DFT results

When strontium digallide in P6/mmm (lattice fixed to that of LaGa₂) is calculated with r2SCAN+SOC, the electronic density of states near the Fermi level (within about 0.2 eV) is 0.467 states/eV per atom and the mean Fermi velocity ⟨v_F⟩ is 4.981 10⁵ m/s.
We ran DFT (LDA) on MoW₃C₄ in Pmm2 and found that its electronic density of states near the Fermi level (within about 0.2 eV) is 0.178 states/eV per atom.
We ran DFT-HSE06 on Ag₅Ba in P6/mmm and found that its electronic density of states near the Fermi level (within about 0.2 eV) is 0.456 states/eV per atom.
When AgLa₃ in P4/mmm is calculated with WC, the electronic density of states near the Fermi level (within about 0.2 eV) is 1.453 states/eV per atom and the mean Fermi velocity ⟨v_F⟩ is 2.942 10⁵ m/s.
We ran DFT-HSE06 on TiMo₂Si₃ in Amm2 (+1.5% [010] uniaxial strain, lateral dimensions fixed) and found that its electronic density of states near the Fermi level (within about 0.2 eV) is 0.079 states/eV per atom, its elastic strain energy is 3.732 meV per atom and its longitudinal stress in uniaxial tension (+) or compression (−) is 5.563 GPa.
When Pd₂Mn₃ in P4/mmm is calculated with DFT-r2SCAN (remark: not the ground state; doubtful: it relaxed to a cell whose proportions differ from the given one's by over 8%), the electronic density of states near the Fermi level (within about 0.2 eV) is 0.474 states/eV per atom, the spin polarization ratio near the Fermi energy is -36.14 %, the arithmetic mean of the Voigt and Reuss shear moduli is 43.13 GPa, the VRH-averaged elastic modulus E is 116.0 GPa, the stiffness matrix element C11 is 146.4 GPa and the stiffness matrix element C12 is 128.3 GPa.
When Ti2ZnN in P63/mmc (+2% biaxial strain in the (0001) plane) is calculated with TM, the electronic density of states near the Fermi level (within about 0.2 eV) is 0.465 states/eV per atom, the elastic strain energy is 9.976 meV per atom and the average in-plane stress (σ_xx + σ_yy)/2 (tensile > 0) is 6.636 GPa.
When PdPtHf₂ in P4/mmm is calculated with r2SCAN+rVV10, the electronic density of states near the Fermi level (within about 0.2 eV) is 0.804 states/eV per atom and the mean Fermi velocity ⟨v_F⟩ is 5.655 10⁵ m/s.